Computed values

AgRhTe4 (P2/m); r²SCAN; ρ_calc 7.36 g/cc; formation energy with respect to competing phases 20 meV per atom; cohesive energy Ec 3.14 eV per atom; N(EF) 0.32 per eV per atom
Al₈Cu₄Ag₃KTe₁₆ (I-4, No. 82); HSEsol; calculated bandgap energy 2.04 eV
ordered Ga₀.₀₆₂₅Al₁.₉₃₇₅GeTe (P2, No. 3); HSEsol; calculated band-gap energy (incl. SOC) 1.38 eV; ρ_calc 4.07 g/cc; formation energy with respect to competing phases 1 meV per atom
AlCu₂La₂ (Immm, No. 71); r2SCAN+rVV10; net magnetization 0.00 Bohr magnetons per atom
Ni₇Ge₄ (Cmcm, No. 63); r²SCAN; bulk modulus K 182 GPa
WHf₁₅O₃₂ (P1, No. 1); r²SCAN; bulk modulus K 229 GPa
Zr₃CrS₈ (R-3m, No. 166); r2SCAN+rVV10; mean atomic volume 22.0 Å³/atom
Al₂Co₁₅Pr₂ (R-3m, No. 166); r²SCAN; ΔHf -0.07 eV per atom
Cs₃Te₂₂ (I4/m, No. 87); r2SCAN+rVV10; elongation of the equilibrium crystal habit 1; Wulff shape flatness 1.045; Wulff area fraction of the main facet family 47 %; Wulff-averaged surface energy 0.25 J m-2; formation energy E_f of 5 nm NPs -0.202 eV per atom; equilibrium morphology sphericity 0.93
MoCu3Si8P12 (P1); r²SCAN; net magnetization 0.00 Bohr magnetons per atom
ordered In₂Se₀.₅S₂.₅ (Imma, No. 74); r²SCAN; net magnetization 0.00 Bohr magnetons per atom
Ba₂SeO₅(110) surface (I4mm, No. 107); HSE06, as a correction to r2SCAN (remark: a learned potential puts a cut that couldn't be used 0.13 J/m² lower); IP_HSE06 4.61 eV; electron affinity (EA) from the HSE06 hybrid functional 0.62 eV